DFT results

Calculations on LaMn$_{4}$Se$_{8}$ (space group R$\bar{3}$m) with hybrid DFT (HSE06) yield a max. atomic spin moment m$_{s}$ of 3.959 Bohr magnetons.
Calculations on alpha-TeVO$_{4}$(001) surface (12.1 Å thick) with hybrid DFT (HSE06) yield a max. atomic spin moment m$_{s}$ of 0.818 Bohr magnetons.
With hybrid DFT (HSE06), we obtain for a slab cut parallel to the (001) plane of Pt$_{2}$NiCu$_{3}$ (~11 Å thick, indexed on the ordered crystal's axes, outermost Cu replaced by Fe) a max. atomic spin moment m$_{s}$ of 3.658 Bohr magnetons.
Calculations on scheelite DyVO$_{4}$ with DFT (r2SCAN) yield a max. atomic spin moment m$_{s}$ of 4.933 Bohr magnetons. Experimentally, DyVO4 (phase not stated) has an ordered moment of 9.1 μB (for Dy, 1.5 K, Mössbauer spectroscopy).
Calculations on Ba$_{6}$Mn$_{6}$Zn$_{6}$Se$_{17}$S (space group Cm) with r2SCAN+rVV10 (remark: not the ground state) yield a max. atomic spin moment m$_{s}$ of 4.611 Bohr magnetons.
Calculations on Sc$_{12}$Al$_{4}$PO$_{23}$ (space group P1) with DFT-PBEsol yield a max. atomic spin moment m$_{s}$ of 0.409 Bohr magnetons.
With hybrid DFT (HSE06), we obtain for a F dopant on an O site (FO) in K$_{4}$IrO$_{4}$ (space group C2/m) (site fraction 1/16) a max. atomic spin moment m$_{s}$ of 1.429 Bohr magnetons.
With DD-r2SCANH, we obtain for a neutral Br vacancy defect (VBr) (2-fold site) in TeBr$_{4}$ (space group C2/c) (30 atoms per supercell) (remark: doubtful: differences from other cells or methods may come from unequal k-meshes, smearings or other settings) a max. atomic spin moment m$_{s}$ of 0.483 Bohr magnetons.